Calculated properties

Compound & System & Functional & Remark & Result \\
\hline
interstitial Na near the interface of SiO2 on Si(001) (model 2) & 0.3 Å into the amorphous SiO2 from interface 1, bonded to 5 O at charge +1, Fermi level at the VBM of Si, against bcc Na & HSE & one site in one model; a hybrid's energy for a metal is a doubtful reference; not checked against measurements & formation energy (charge +1) -1.96 eV \\
O vacancy near the interface of ZrO₂/SiO₂ on Si(001) & 2.7 Å into the amorphous SiO2 from interface 3, the second interface of SiO2 with ZrO2, at a site bonded to 1 Si + 1 Zr, Fermi level at the VBM of Si, against O2 molecules & HISS & one site in one model; includes a wider rearrangement of the stack; not checked against measurements & formation energy (charge +2) 5.57 eV \\
a Ga vacancy near the interface of Al2O3 on In0.5Ga0.5As(110) & 5.0 Å into the In0.5Ga0.5As from interface 1, the upper (110) face of In0.5Ga0.5As against Al2O3, at a site bonded to 4 As, Fermi level at the VBM of In0.5Ga0.5As, against α-Ga & HSE & one site in one model; includes a wider rearrangement of the stack; not converged with the cell's size; a hybrid's energy for a metal is a doubtful reference; not checked against measurements & formation energy (charge -3) 4.14 eV \\
Al(C₂H₅)I adsorbed on Al/Cu-terminated η2-CuAl(001) (axes b < c < a) & - & r²SCAN+rVV10//rev-vdW-DF2 & the same calculation in rev-vdW-DF2 missed its lab check & formation energy (against Al(s), CH4(g), HI(g) and H2(g)) -0.71 eV \\
Ti substituting for Al near the a-Al₂O₃/a-InGaZnO₄ interface & 0.5 Å into the amorphous Al2O3 from interface 2, at a site bonded to 4 O, Fermi level at the VBM of amorphous InGaZnO4, against hcp Ti and fcc Al & HISS & one site in one model; a hybrid's energy for a metal is a doubtful reference; not checked against measurements & formation energy (charge +1) -3.44 eV; formation energy (charge 0) 0.53 eV \\
atomic Al adsorbed on Al/Cu-terminated θ-CuAl2(101) & - & optB88-vdW//rev-vdW-DF2 & the same calculation in rev-vdW-DF2 missed its lab check & formation energy (against Al(s)) 0.02 eV \\
C₂H₅ on the (111) surface of rhodium precovered with 5.0 iodine atoms per nm² & cell cross-section 1.01 nm^2 & RPBE//rev-vdW-DF2 & the same calculation in rev-vdW-DF2 missed its lab check on clean surfaces & formation energy (against CH4(g) and H2(g)) 2.56 eV; change in adsorption energy from the clean surface (positive if weaker) 0.82 eV \\
Hf_Si defect near the orthorhombic Hf₀.₅Zr₀.₅O₂(100)/amorphous SiO₂ interface & 1.0 Å into the amorphous SiO2 from interface 2, at a site bonded to 5 O, Fermi level at the VBM of orthorhombic Hf0.5Zr0.5O2, against hcp Hf and Si & HSE & one site in one model; a hybrid's energy for a metal is a doubtful reference; not checked against measurements & formation energy (charge +2) -5.25 eV; formation energy (charge +1) -3.12 eV; formation energy (charge 0) -1.84 eV \\
interstitial carbon close to the interface of nitridated SiO₂ on the polar faces of 4H-SiC & 5.5 Å into the amorphous SiO2 from interface 1, the Si face, (0001), of 4H-SiC against nitrided SiO2, bonded to 1 O + 1 Si at charge +2, bonded to 1 O + 2 Si at charge -1, Fermi level at the VBM of 4H-SiC, against graphite & HISS & one site in one model; not checked against measurements & formation energy (charge +1) 3.56 eV \\
CH₃O(ads) on Ir(111) with an initial acetylacetonate coverage of 1.9 per nm² & 1.61 nm² cell, acac: acetylacetonate & RPBE//rev-vdW-DF2 & the same calculation in rev-vdW-DF2 missed its lab check on clean surfaces & formation energy (against CH4(g), H2O(g) and H2(g)) 1.93 eV \\
arsenic on the gallium site near the HfO₂/GaAs(110) interface & 1.1 Å into the GaAs from interface 2, the lower (110) face of GaAs against HfO2, at a site bonded to 3 As + 1 O, Fermi level at the VBM of GaAs, against grey As and α-Ga & HISS & one site in one model; a hybrid's energy for a metal is a doubtful reference; not checked against measurements & formation energy (charge +2) 1.94 eV; formation energy (charge +1) 2.33 eV; formation energy (charge 0) 2.31 eV \\
H_i near HfO₂/In-terminated InAs(001) & 1.8 Å into the InAs from interface 1, the upper cation-terminated (001) face of InAs against HfO2, bonded to 1 O at charge +1, bonded to 1 In at charge -1, Fermi level at the VBM of InAs, against H2 molecules & HISS & one site in one model; its depth differs with its charge; not checked against measurements & formation energy (charge +1) -1.11 eV \\
SiH2I adsorbed on Si-terminated C54-TiSi2(111) precovered with 8.8 Si per nm² & 1.36 nm² cell & rev-vdW-DF2 & this method missed its lab check on clean surfaces & formation energy (against SiH4(g), HI(g) and H2(g)) -1.42 eV; change in adsorption energy from the clean surface (positive if weaker) 0.07 eV \\
interstitial H near the GeO₂/Ge(001) interface & depth 0.3 Å in amorphous GeO₂ measured from interface 1, 1 O bonds in the +1 charge state, 1 Ge bonds in the -1 charge state, EF at VBM(Ge), chemical potential from isolated H₂ & r²SCAN & one site in one model; includes a wider rearrangement of the stack; the H stays a proton, with its electrons on the stack's own atoms; not converged with the cell's size; not checked against measurements & formation energy (charge 0) 1.09 eV \\
interstitial H near the interface of SiO2 on relaxed Si0.25Ge0.75(001) & 2.8 Å into the amorphous SiO2 from interface 2, bonded to 1 Ge at charge +1, bonded to 1 H at charge -1, Fermi level at the VBM of Si0.25Ge0.75, against H2 molecules & HISS & one site in one model; its depth differs with its charge; not checked against measurements & formation energy (charge +1) 0.57 eV \\
Ga vacancy near the pseudomorphic Al₀.₂₅Ga₀.₇₅N/GaN(0001) interface & 4.2 Å into the Al0.25Ga0.75N from interface 1, the Ga face, (0001), of GaN against Al0.25Ga0.75N, at a site bonded to 4 N, Fermi level at the VBM of GaN, against α-Ga & r²SCAN & one site in one model; the defect moves or rebonds away from this site; not checked against measurements & formation energy (charge +2) 7.73 eV \\